DFT results

[PBEsol ΔSCF on r2SCAN+rVV10 geometries] fluorinated monoclinic HfO2(001), with 7.6 bridging F per nm², surface O atom (bonded to 2 Hf, and to Zr of the adsorbate; 0.2 Å below the adsorbate-free surface's top heavy atom) beside intact adsorbed ZrCl4, coverage 0.95 per nm² (remark: its lab check passed, but had no case like this; one of several forms of this termination; the surface is metastable, as it has a lower form): core-level O 1s binding energy (from the vacuum level of the adsorbate-free surface, calibrated to one measured line) = 536.56 eV, core-level O 1s binding-energy shift (relative to the substrate's own line) = 0.04 eV